CH4N2O (Pnma, No. 62) / rVV10 / electron band mass 0.88 m₀
Mg3ZnGe8O20 (Pm, No. 6) / r2SCAN / electron band mass 0.31 m₀
La5As4Sb (I4/mmm, No. 139), -0.75% (001) biaxial strain / WC / electronic density of states near the Fermi level (within about 0.2 eV) 0.099 states/eV per atom
IrSbTe (P21/c) / revTPSS / atomic volume 22.8 Å³/atom
In4AlPSb4 (R3m, No. 160) / r2SCAN / ΔEf -0.21 eV per atom
CrFe5Zn2 (I4/mmm, No. 139) / r2SCAN (remark: doubtful: it relaxed to a cell whose proportions differ from the given one's by over 8%) / electronic density of states near the Fermi level (within about 0.2 eV) 0.539 states/eV per atom / degree of spin polarisation around EF -68.14 % / highest spin magnetic moment among all atomic sites 3.161 μ_B / orbital moment m_orb of the most strongly magnetic element -0.018 μ_B
TiFe3 (Pm-3m, No. 221) / RPA@PBEsol (remark: doubtful: it includes the strain energy of another functional's geometry) / ΔEf 0.04 eV per atom
AgLiCdSiS4 (I-4, No. 82) / HSE06 / electron band mass 0.27 m₀